DFT (PBEsol) predicts that the point defect W_Nb in L10 NbIr (6.25% W doping) has a density of electronic states g(E) within roughly 0.4 eV on either side of the Fermi level of 0.803 states/eV per atom.